First-principles data

Nb (columbium), applied [110]–[001] shear of +1.8%; EAM (force field); energy relative to the unstrained cell: 0.588 meV/atom; shear stress: 0.578 GPa
NbWCo₁₀ (space group P312, no. 149), pressurized to 1.5 GPa; DFT (PBEsol); net moment: 0.73 μB per atom
HfTaF₆ (space group Fm3̄m, no. 225); r2SCAN meta-GGA (remark: doubtful: a missing or small moment may come from starting with too little spin, or none); energy of formation: -3.05 eV per atom
HfTiTa₂Si₄ (space group Pmmm, no. 47); r2SCAN meta-GGA; density of states within about 0.2 eV of the Fermi level: 0.454 states/eV per atom